First-principles data

Within EAM (force field), Fe2CoPd [P4/mmm] is found to have a C44 of 83.02 GPa, a Poisson's ratio ν_H in the Hill approximation of 0.357, a v_L (polycrystal) of 4.933 km/s, a transverse sound velocity v_t of the polycrystalline aggregate of 2.328 km/s and a θ_D from elastic constants of 336.1 K.